Calculated properties

cubic FeSb<sub>3</sub> (Im-3), Sn atom occupying a Sb lattice site (Sn<sub>Sb</sub>), 1 out of 24 by MACE-MPA-0 (machine-learned potential) => substitution energy 0.27 eV